At the rev-vdW-DF2 level, CH$_{3}$I* dissociating to CH$_{3}$* + I* on Al/Cu-terminated η2-CuAl(001) (b < c < a) shows a C-I bond length in the transition state (breaking bond) of 2.52 Å, an absolute value of the transition-state imaginary frequency, frozen slab of 329 cm-1, a net atomic Bader charges summed over the adsorbate in the transition state of -0.47 e and a ZPE correction to E$_{a}$,fwd of -0.05 eV.